First-principles data

r2SCAN meta-GGA gives cobalt substituting for germanium (CoGe) in quartz-type germanium dioxide (remark: this charge state isn't settled) a Q_Bader(Co), q = +4 of 1.69 e, a Q_Bader(Co), q = +1 of 1.84 e, a Q_Bader(Co), q = 0 of 1.84 e, a Q_Bader(Co), q = -1 of 1.68 e and a Q_Bader(Co), q = -2 of 1.36 e. r2SCAN meta-GGA gives cobalt substituting for silicon (CoSi) in Si2CN4 (silicon carbodiimide nitride) (space group Aea2) a Q_Bader(Co), q = 0 of 1.54 e, a Q_Bader(Co), q = -1 of 1.45 e and a Q_Bader(Co), q = -2 of 1.22 e.